According to optB88-vdW//rev-vdW-DF2, loss of one Cl atom from adsorbed SiClCH3 to the surface, forming SiCH3* and Cl*, on Si-terminated Mo3Si(110) (remark: not checked against measurements) has a reaction energy for separately adsorbed reactants and products of 0.05 eV.

According to r2SCAN meta-GGA, substitutional C on the As site at the Ga-core 30° Shockley partial in gallium monoarsenide [F4̄3m, #216] (Burgers vector 1/6⟨112⟩, line along ⟨110⟩, glide plane (111), core structure: glide set, with its core atoms paired along the line, one defect per 16.0 Å of line) (remark: this method missed its lab check in Si; includes the potential of a charged line, which depends on the cell) has a dislocation binding energy for a Fermi level 0.18 eV above the valence band maximum, positive if attractive of 0.82 eV and a dislocation binding energy for a Fermi level 0.88 eV above the valence band maximum, positive if attractive of 0.16 eV.

At the r²SCAN+rVV10//rev-vdW-DF2 level, the reaction Al(N(CH3)2)2(CH3)* → Al(N(CH3)2)(CH3)* + N(CH3)2* on Al-terminated Al3Ta(110) (remark: this method puts whole depositions too far uphill) shows a reaction energy for separately adsorbed reactants and products of 0.35 eV.

According to DD-r²SCAN, B on Al's site next to Li on Al's site in wurtzite AlN [P63mc] (in its lowest form at each charge) (remark: not checked against measurements) has a minimum eigenvalue of the elastic dipole tensor P(q = -2), electron chemical potential at the VBM (positive for a defect that expands the host) of -22.0 eV, an intermediate principal value of the elastic dipole tensor (positive = expansive) for charge state -2, Fermi level at the VBM of -1.7 eV and a largest principal value of the elastic dipole tensor in charge state -2 with the Fermi level at the VBM (positive for lattice expansion) of 2.4 eV.

At the r²SCAN+rVV10 level, 3-atom Ag nucleus on an Ir(111) substrate (lowest form found, unreacted with the surface) (remark: this method missed its lab check) shows an energy gain per atom on clustering of isolated adatoms (positive if clustering is favourable) of 0.11 eV, a detachment energy of one atom to an isolated adatom of 0.25 eV, an E_f/atom, referenced to the bulk metal of 0.10 eV and a per-atom atomisation energy of the adsorbed cluster into gas-phase atoms, leaving the clean slab of 3.07 eV.

According to LAK on r²SCAN geometries, an O atom (bonded to 2 In and 1 Ga; to 2 In, 1 Ga and 1 Zn without the defect; 3.32 Å from the defect) at interstitial H (charge -1; as a hydroxyl; nearest metals Ga at 2.3 Å, In at 2.4 Å, Ga at 2.4 Å, Ga at 2.6 Å and In at 3.0 Å) in InGaZnO₄ in the amorphous state (remark: such values missed their lab check; a learned potential made the glass; metals trap two of the electrons, and in HSE06 such forms are almost never as stable as charge +1; includes a lasting rearrangement of the glass) has a nuclear quadrupole coupling constant C_Q of ¹⁷O of 4.47 MHz.

According to r²SCAN-D4//ωB97X-D3(BJ), gaseous As(OMe)3 (name: trimethoxyarsine) (remark: not checked against measurements) has a vertical IE of 9.16 eV and an adiabatic IP of 8.68 eV.

At the transition-state theory with Eckart tunneling on ωB97M-V//ωB97X-D3(BJ) level, the gas-phase reaction Ru(C2H5)Cp(CO) + SiF(OH)(OSiH3)2 → RuH(OSiF(OSiH3)2)(C2H5)Cp(CO) (second reactant: a molecular model of a silanol beside a fluoride; surface modeled: silica) (remark: not checked against measurements) shows a log10 rate constant (cm3 molecule-1 s-1, 100 °C, high-P limit) of -26.4, a log10 rate constant (cm3 molecule-1 s-1, 200 °C, high-P limit) of -24.5, a log10 rate constant (cm3 molecule-1 s-1, 300 °C, high-P limit) of -23.3 and a log10 rate constant (cm3 molecule-1 s-1, 400 °C, high-P limit) of -22.3.

At the r²SCAN+rVV10 level, the NiAl(110)/wz-GaN(0001)/NiAl(110) stack in short circuit (8 cation planes thick, CsCl-type NiAl strained to fit the film, abrupt single-domain model) (remark: this method missed its lab check; a band edge is near the Fermi level in r2SCAN+rVV10, so carriers may spill into the film; includes any change in the interface's bonding) shows a change in electron barrier height on polarisation reversal (pointing away from the electrode minus towards it) of -0.85 eV, an electron barrier change ΔΦn upon switching, scaled to the thick-film limit (polarization away from the electrode minus toward it) of -0.83 eV and an effective screening length λ_eff of -0.027 Å.

According to scalar-relativistic Hartree-Fock, a pair of neutral Rb and In atoms in vacuum (lowest electronic state found, spin-unrestricted) (remark: unlike r2SCAN's) has a difference between the numbers of majority- and minority-spin electrons at 0.5 Å of 2.

At the ωB97M-V/C-PCM//B3LYP-D4 level, the aqueous cleavage of the Sn-O bond of Sn(OH)3-OSn(OH)3 (a cluster model of SnO2) by HF (no further explicit waters, etchant at 1 mol/L, a path on which the metal first binds the new group) (remark: this method missed its lab check; the change with temperature is unreliable; the metal has fewer neighbors than in many solids, so may react far more easily than its film; the metal may hold too few waters; ωB97M-V's barriers on metals are below measured ones; forms with a further bridge, which can be much lower, were left out) shows a log10(k_Eyring/s⁻¹) per bond at 80 °C with 1 mol/L etchant of 3.0.

At the r²SCAN+rVV10//rev-vdW-DF2 level, C₂H₅* + O* → CH₃CH* + OH* on Rh(111) (remark: not checked against measurements; the slab's lower magnetic state isn't used) shows a reaction energy for separately adsorbed reactants and products of -0.18 eV.

According to r²SCAN-D4//ωB97X-D3(BJ), the gas-phase ion-pair formation e⁻ + HfCpBr3 → HfCpBr2⁺ + Br⁻ + e⁻ (remark: not checked against measurements) has a reaction threshold energy from thermochemistry at 0 K of 7.77 eV.

At the transition-state theory on r²SCAN+rVV10 level, the reaction OH* + aniline → NHPh* + H2O (surface group's replacement) on α-cristobalite SiO₂(101) surface with a single-silanol density of 4.9 nm⁻² (1.63 nm² cell) (remark: not checked against measurements) shows a common logarithm of the rate constant in s⁻¹ for the adsorbed reactant to cross the barrier at 300 °C of -3.4 and a common logarithm of the rate constant in s⁻¹ for the adsorbed reactant to cross the barrier at 400 °C of -1.1.

According to HSE06 hybrid DFT, the vanadium interstitial in monoclinic hafnium dioxide (in the lowest form on its migration path) (remark: a rival form or path lies close; the supercell may bias an open shell's anisotropy; not checked against measurements) has a minimum eigenvalue of the elastic dipole tensor P(q = +2), electron chemical potential at the VBM (positive for a defect that expands the host) of -3.9 eV, an intermediate principal value of the elastic dipole tensor (positive = expansive) for charge state +2, Fermi level at the VBM of 12.1 eV and a largest principal value of the elastic dipole tensor in charge state +2 with the Fermi level at the VBM (positive for lattice expansion) of 19.7 eV.

At the ωB97M-V//ωB97X-D3(BJ) level, the gas-phase dissociation GeF4(py)⁻ → GeF4⁻ + pyridine (py: pyridine) (remark: not checked against measurements) shows a fragmentation energy at 0 K of 0.63 eV.